LDA predicts that a two-dimensional (2D) nanosheet of O1-CoO2 (P-3m1, #164) (1 ML) has a density of states within about 0.2 eV of the Fermi energy of 0.798 states/eV per atom, a spin polarisation of the electronic states near the Fermi level of -67.97 % and a largest atomic spin magnetic moment of 0.768 μB. PBEsol gives a (001)-oriented ordered In0.5Ga0.5Bi surface (P-4m2, #115) (9.5 Å thick layer) (remark: doubtful: the k-mesh, or the interpolation on it, may be too coarse) a density of states within about 0.2 eV of the Fermi energy of 0.300 states/eV per atom. LDA gives a (0001)-oriented hcp Fe surface (9.6 Å thick layer) (remark: doubtful) a density of states within about 0.2 eV of the Fermi energy of 1.621 states/eV per atom. PBEsol gives a (11-20)-oriented C2 Nb1 Zr1 surface (R-3m, #166) (8.0 Å thick layer) a density of states within about 0.2 eV of the Fermi energy of 0.295 states/eV per atom. PBEsol gives Cr1 Cu1 Se2 (R3m, #160) (remark: doubtful) a density of states within about 0.2 eV of the Fermi energy of 0.156 states/eV per atom and a spin polarisation of the electronic states near the Fermi level of 83.51 %. PBEsol gives Ag1 Pt2 Zn1 (P4/mmm, #123) a density of states within about 0.2 eV of the Fermi energy of 0.350 states/eV per atom and a mean Fermi velocity ⟨vF⟩ of 8.889 10⁵ m/s. r²SCAN predicts that Co1 Ni1 Si2 (Pmm2, #25) has a density of states within about 0.2 eV of the Fermi energy of 0.240 states/eV per atom, a mean Fermi velocity ⟨vF⟩ of 5.250 10⁵ m/s, a spin polarisation of the electronic states near the Fermi level of -27.59 % and a largest atomic spin magnetic moment of 0.538 μB. r²SCAN predicts that the (001) surface of Ni3Cd2Sn2 (C2/m) (9.8 Å film) has a density of states within about 0.2 eV of the Fermi energy of 0.679 states/eV per atom. PBEsol gives Ge2 Pd1 Pt1 (Pmc21, #26) a density of states within about 0.2 eV of the Fermi energy of 0.279 states/eV per atom. PBE gives a (110)-oriented Si4 Ta1 Ti1 surface (F222, #22) (8.3 Å thick layer) a density of states within about 0.2 eV of the Fermi energy of 0.555 states/eV per atom. PBE predicts that the (110) surface of ZrTaSi4 (F222) (8.5 Å film) has a density of states within about 0.2 eV of the Fermi energy of 0.492 states/eV per atom. PBE predicts that a film with its surfaces parallel to the (001) planes of K (around 8 angstroms thick, outermost potassium swapped out for cesium) (remark: doubtful) has a density of states within about 0.2 eV of the Fermi energy of 1.159 states/eV per atom. PBE+D4 predicts that a (010)-oriented Ba1 Ca5 surface (C2/m, #12) (12.0 Å thick layer) has a density of states within about 0.2 eV of the Fermi energy of 1.325 states/eV per atom. PW91 gives Bi1 Pd1 (P63/mmc, #194) a density of states within about 0.2 eV of the Fermi energy of 0.493 states/eV per atom and a mean Fermi velocity ⟨vF⟩ of 8.427 10⁵ m/s. LDA predicts that the (11-20) surface of HfWN2 (P-6m2) (8.7 Å film) has a density of states within about 0.2 eV of the Fermi energy of 0.456 states/eV per atom. rSCAN predicts that a two-dimensional (2D) nanosheet of Mo1 O4 Ta1 (Pm, #6) (2 ML) has a density of states within about 0.2 eV of the Fermi energy of 0.294 states/eV per atom.